Simulation summary

NiAl (space group Pm-3m), Cu_Ni center by RPBE (remark: not checked against measurements) → formation energy relative to the most stable Cu site in the extreme Ni-rich limit, where a native defect has zero formation energy 0.73 eV, formation energy relative to the most stable Cu site in the extreme Al-rich limit, where a native defect has zero formation energy 0.00 eV, relative formation energy of Cu (most stable site = 0) at chemical potentials midway between the two limits 0.00 eV
Al3Sc (space group Pm-3m), Cu on Sc's site by DFT (r2SCAN) (remark: not checked against measurements) → formation energy relative to the most stable Cu site in the extreme Al-rich limit, where a native defect has zero formation energy 0.06 eV, formation energy relative to the most stable Cu site in the extreme Sc-rich limit, where a native defect has zero formation energy 3.52 eV, relative formation energy of Cu (most stable site = 0) at chemical potentials midway between the two limits 1.79 eV